DFT results

Formula  Symmetry  Case  Functional  Remark  Result  lab value
ordered Al0.5Ga0.5N  P3m1, No. 156  -  PBEsol  -  volume per atom 11.2 A^3/atom  -
ordered CoP0.5As0.5  Pmc21, No. 26  -1.2% (001) biaxial strain  PBEsol  -  lattice parameter a 3.295 angstrom; lattice parameter b 5.578 angstrom; c 5.186 angstrom; density 7.795 g/cc; mean nearest-neighbour (NN) spacing 2.225 angstrom; minimum first-shell coordination distance d_min of As 2.278 angstrom  -
cubic aluminium trifluoride  -  -3% biaxial (001) strain at constant perpendicular cell length  LDA  doubtful  hole effective mass (harmonic mean over directions) 2.056 m_e  -
ordered Hg0.25Cd0.75S  Cm, No. 8  at the lattice parameters of HgZn3S4  PBE  -  electron effective mass m* 0.15 m_e  -
Cr6OsO12  R-3, No. 148  -  PBE+U  -  volume per atom 10.5 A^3/atom  -
Ti4CN3  Cmmm  -  PBEsol  -  volume per atom 9.4 A^3/atom  -
fcc Ir  Fm-3m  -  PET-MAD-S 1.6 (machine-learned potential)  -  arithmetic mean of the Voigt and Reuss shear moduli 181.9 GPa; Young's modulus E in the Hill approximation 446.6 GPa; C11 474.1 GPa; C12 173.1 GPa; C44 206.3 GPa; polycrystalline Poisson's ratio ν (Hill average) 0.228  shear modulus 209 GPa (polycrystal, 298 K), Young's modulus 538 GPa (fcc, 298 K), C11 580 GPa (single crystal, 300 K), C12 242 GPa (single crystal, 300 K), C44 262 GPa (fcc), Poisson's ratio 0.26
ScInAl2N4  P-42m  -  r2SCANh  -  calculated band gap Eg 3.54 eV  -
rutile titanium(IV) oxide  P42/mnm, No. 136  -2% [100] uniaxial strain  PBEsol  -  static εr 363.4  unstrained TiO2 (rutile, P42/mnm): static permittivity 100 (static)
KSn2PCl6  P4/mmm, No. 123  -  PET-OMAD-S (machine-learned potential)  -  bulk modulus K 25 GPa  -
rocksalt aluminum monophosphide  Fm-3m, No. 225  -  SCAN  -  formation energy from the elements -0.39 eV per atom  AlP (F-43m): formation enthalpy -39.3 kcal/mol, or -0.852 eV/atom (298 K)
Ni3Ag3Sn2  P4mm, No. 99  -  PBEsol  -  volume per atom 15.2 A^3/atom  -